Calculated properties

We ran DFT (r2SCAN) on a nitrogen dangling bond with three Ga neighbours plus an added F atom, near the interface of SiO2 grown on the polar faces of Al0.25Ga0.75N (1.1 Å into the Al0.25Ga0.75N from its (000-1) nitrogen-face interface with SiO2 (interface 2)) (remark: one site in one model; the site was built around H, so may be tight; a lower structure may be missing; the passivant doesn't stay bonded at the defect; the defect moves or rebonds away from this site; not checked against measurements) and found that its binding energy (positive if bound) relative to interstitial F 4.8 Å into the Al0.25Ga0.75N (Fermi level at mid-gap of Al0.25Ga0.75N) is 1.09 eV and its binding energy (positive if bound) relative to interstitial F 4.8 Å into the Al0.25Ga0.75N (Fermi level at the CBM of Al0.25Ga0.75N) is 0.62 eV.